* monoclinic HfO2 (P21/c, No. 14), (N_i–H_i) defect complex, net spin 0 μB at charge +2 and 1 μB at charge +1, in a metastable form at charge +1: DD-r2SCAN (remark: one charge is never the lowest (negative U); from an extrapolated curve; such barriers missed their lab check, and real ones can be far lower) height of the crossing point above the initial-state minimum in the configuration coordinate diagram, electron capture at q = +2 0.00 eV, Marcus electron-capture barrier, q = +2 0.00 eV